Computed values

| Formula | Symmetry | Case | Method | Remark | Result | observed |
|---|---|---|---|---|---|---|
| ZnSiO₃ | Imm2, #44 | initial space group Imm2 | rigid-ion Morse (force field) | without LO-TO splitting | highest zone-center phonon frequency 972 cm⁻¹ | - |
| Na4CuTl3 | P-4m2 | - | PET-OMAD-S (machine-learned potential) | - | elastic constant C44 13.57 GPa | - |
| Mo4S5SeTe2 | Cm | +1.5% biaxial strain in the (100) plane | rev-vdW-DF2 | - | longest distance from Mo to its first shell of neighbours 2.730 Å; strain normal to the (100) plane -0.728 % | - |
| W₂SeS₆O₃ | Cmmm, #65 | - | HSE06 | - | calculated band gap 0.0 eV | - |
| CuAu₂Co | C2/m, #12 | at 12 GPa | SCAN | - | density of states within about 0.2 eV of the Fermi level 0.438 states/eV per atom; mean Fermi velocity 5.979 10⁵ m/s; spin polarisation near the Fermi level -41.87 %; largest spin moment on one atom 1.776 μB | - |
| ordered Cs₀.₅K₀.₅PbBr₃ | P4/mmm, #123 | - | HSE06@PBE | - | calculated band gap 2.1 eV | - |
| Ni₃NbP₂ | Pm, #6 | - | PBE | - | largest spin moment on one atom 0.000 μB | - |
| AsScSe₂Te | R3m, #160 | - | PBE+D3(BJ) | - | formation energy -0.7 eV per atom | - |
| ordered Zr₀.₅Ti₀.₅Si | Pmn2₁, #31 | under biaxial strain of -1.5% in the (001) plane | revPBE | - | calculated band gap 0.0 eV | - |
| CdCl2-type CoCl₂ | - | under biaxial strain of -2.25% in the (0001) plane | rev-vdW-DF2 | without LO-TO splitting | highest zone-center phonon frequency 260 cm⁻¹ | - |
| SrCrNiO4 | Pmmn | - | r2SCAN | - | largest spin moment on one atom 2.580 μB | - |
| xenotime YPO₄ | - | - | PBE | - | density 4.145 g/cm³; mean distance to the nearest neighbour 1.686 Å; lattice constant a 6.976 Å; lattice constant c 6.054 Å; mean distance from the Y site to its 8 nearest neighbours 2.361 Å | density = 4.307 g/cm³ (xenotime (zircon type), 299 K, X-ray density, X-ray diffraction), a = 6.894, c = 6.052 Å (tetragonal) |